Simulation summary

crystal & space group & case & functional & remark & result \\
\hline
Cr2Ta2C3 & C2/m & - & HISS & - & D(E) averaged from about 0.2 eV below to about 0.2 eV above E$_F$ 0.124 states/eV per atom; VRH shear modulus G 186.4 GPa; modulus of elasticity (Hill average) 459.0 GPa; VRH Poisson's ratio 0.231; speed of sound (longitudinal, polycrystalline) 6.874 km s⁻¹; transverse wave speed c$_T$ in a polycrystalline solid 4.066 km s⁻¹ \\
Mo$_2$RuRh$_3$Si$_2$ & I4mm, No. 107 & [110] axis strained uniaxially by -0.8% & DFT-PBEsol & - & D(E) averaged from about 0.2 eV below to about 0.2 eV above E$_F$ 0.471 states/eV per atom; E$_{strained}$ − E$_{unstrained}$ 1.119 meV atom⁻¹; uniaxial stress (tension positive) -3.706 GPa \\
Hg$_7$Cu & Fmmm, No. 69 & lattice fixed to that of Ag$_7$Cu & DFT-PBEsol & doubtful & D(E) averaged from about 0.2 eV below to about 0.2 eV above E$_F$ 0.347 states/eV per atom \\
WPt2Cu & P4/mmm & -1.5% biaxial strain in the (100) plane & HISS+SOC & - & D(E) averaged from about 0.2 eV below to about 0.2 eV above E$_F$ 0.274 states/eV per atom; average electron speed at the Fermi level 7.361 10⁵ m/s; E$_{strained}$ − E$_{unstrained}$ 10.17 meV atom⁻¹; avg. in-plane stress (+ = tension) -7.863 GPa \\
NiCu$_2$Sn$_2$ & P$\bar{6}$m2, No. 187 & under +1.2% shear between [1$\bar{1}$00] and [0001] & DFT (r2SCAN) & - & D(E) averaged from about 0.2 eV below to about 0.2 eV above E$_F$ 0.242 states/eV per atom; E$_{strained}$ − E$_{unstrained}$ 0.343 meV atom⁻¹; shear stress τ 0.557 GPa \\
Ca$_2$Pd$_3$In & R$\bar{3}$m, No. 166 & - & hybrid DFT (HSE06) & - & D(E) averaged from about 0.2 eV below to about 0.2 eV above E$_F$ 0.376 states/eV per atom \\
In$_3$GaP$_2$Sb$_2$ & R3m, No. 160 & (0001) biaxial strain, ε = +2.4% & AM05 & - & D(E) averaged from about 0.2 eV below to about 0.2 eV above E$_F$ 0.042 states/eV per atom \\
platinum monoboride & Pnma, No. 62 & lattice fixed to that of NiB & hybrid DFT (HSE06) & - & D(E) averaged from about 0.2 eV below to about 0.2 eV above E$_F$ 0.186 states/eV per atom \\
NbRh2Zn & P4/mmm & on the lattice of MoRh2Zn & r2SCAN+SOC & - & D(E) averaged from about 0.2 eV below to about 0.2 eV above E$_F$ 0.666 states/eV per atom; average electron speed at the Fermi level 5.805 10⁵ m/s \\
zirconium(IV) telluride & R$\bar{3}$m, No. 166 & external pressure of 4.5 GPa & DFT (LDA) & - & D(E) averaged from about 0.2 eV below to about 0.2 eV above E$_F$ 0.399 states/eV per atom; average electron speed at the Fermi level 6.269 10⁵ m/s \\
TiNbNi$_2$Zn$_2$ & P$\bar{3}$m1, No. 164 & uniaxial [1$\bar{1}$00] strain of +2%, laterally clamped & rMS-RPBEl & - & D(E) averaged from about 0.2 eV below to about 0.2 eV above E$_F$ 0.446 states/eV per atom \\
Fe$_3$As$_2$ & P$\bar{3}$m1, No. 164 & - & hybrid DFT (HSE06) & doubtful: the cell isn't fully relaxed & D(E) averaged from about 0.2 eV below to about 0.2 eV above E$_F$ 0.467 states/eV per atom; spin polarisation of the electronic states near the Fermi level -42.28 %; maximum atom-resolved spin moment 3.546 Bohr magnetons \\
NiAgCu$_2$ & P4mm, No. 99 & - & WC & - & D(E) averaged from about 0.2 eV below to about 0.2 eV above E$_F$ 0.526 states/eV per atom; average electron speed at the Fermi level 5.100 10⁵ m/s \\
NbCo$_3$Al$_2$ & P4/mmm, No. 123 & external pressure of 5 GPa & HSEsol & - & D(E) averaged from about 0.2 eV below to about 0.2 eV above E$_F$ 0.299 states/eV per atom \\
La$_2$Ru$_2$GeSi & P4mm, No. 99 & - & DFT (r2SCAN) & - & D(E) averaged from about 0.2 eV below to about 0.2 eV above E$_F$ 0.738 states/eV per atom \\
Mg$_3$Y$_2$Sc & P4/mmm, No. 123 & - & rMS-RPBEl & - & D(E) averaged from about 0.2 eV below to about 0.2 eV above E$_F$ 1.155 states/eV per atom \\